Crystal & Symmetry & Method & Bandwidth of hyperbolic dispersion [eV] \\
\hline
MnPd$_{3}$Au$_{2}$ & Cmmm & DFT (r2SCAN) & 0.00 \\
Ti$_{4}$PN$_{2}$ & Cmcm & DFT (r2SCAN) & 0.00 \\
Mg$_{2}$PtZn & Cmcm & DFT (r2SCAN) & 0.00 \\
Cu$_{3}$Al & P6$_{3}$/mmc & DFT (r2SCAN) & 0.00 \\
Rh3Te2 & Cmcm & DFT (r2SCAN) & 0.00 \\
NiPt & I4/mmm & DFT (r2SCAN) & 0.00 \\
In5Bi3 & I4/mcm & r2SCAN+rVV10 & 0.00 \\
Cu$_{5}$Si & Cmmm & DFT (r2SCAN) & 0.00 \\
Ni$_{3}$RhAl$_{4}$ & P4/mmm & DFT (r2SCAN) & 0.00 \\
NdPdZn & P$\bar{6}$2m & DFT (r2SCAN) & 0.00 \\
Hf$_{5}$Zr$_{2}$N$_{2}$ & C2/m & DFT (r2SCAN) & 0.00 \\
Co2B & I4/mcm & DFT (r2SCAN) & 0.00 \\